Calculated properties

| Formula | Symmetry | System | Method | Remark | Surface energy [J/m²] |
|---|---|---|---|---|---|
| Gd2B3C2 | Cmmm | (010) surface, 6.8 Å film | SevenNet-l3i5 (machine-learned potential) | - | 2.65 |
| hexagonal BaIr(11-20) slab | P6<sub>3</sub>/mmc | slab thickness = 7.9 Å | BEEF-vdW | doubtful: it includes the strain energy of another functional's geometry | 0.82 |
| Co2AgAl | P-6m2 | (11-20) surface, 8.0 Å film | r2SCAN meta-GGA | - | 1.43 |
| ZrAu2Ga | Fm-3m | (110) surface, 11.6 Å film | WC | doubtful: it includes the strain energy of another functional's geometry | 1.22 |
| tetragonal GeLi<sub>2</sub>S<sub>4</sub>Sr(100) slab | I-42m | slab thickness = 9.8 Å | DFT (PBEsol) | - | 0.48 |
| trigonal Hf<sub>2</sub>N<sub>4</sub>Zr<sub>3</sub>(10-10) slab | P-3m1 | slab thickness = 5.6 Å | HSE06 hybrid DFT | doubtful: it includes the strain energy of another functional's geometry | 2.56 |
| monoclinic FeP<sub>4</sub>Ru(110) slab | P2/m | slab thickness = 12.2 Å | SevenNet-0 (machine-learned potential) | - | 0.59 |
| tetragonal CaCo<sub>4</sub>In<sub>6</sub>(001) slab | I-42m | slab thickness = 14.3 Å | DFT (PBEsol) | - | 1.42 |
| orthorhombic GaNiV<sub>4</sub>(010) slab | Cmmm | slab thickness = 12.4 Å | SevenNet-0 (machine-learned potential) | - | 3.22 |
| tetragonal Ir<sub>2</sub>Si<sub>2</sub>Sr(100) slab | I4/mmm | slab thickness = 8.2 Å | PET-OMat-S (machine-learned potential) | - | 1.48 |
| orthorhombic Co<sub>5</sub>Ta(100) slab | Cmmm | slab thickness = 5.3 Å | PET-OMat-S (machine-learned potential) | - | 2.67 |
| NiAs-type IrSn(100) slab | P6<sub>3</sub>/mmc | slab thickness = 10.0 Å | SOGGA | - | 1.77 |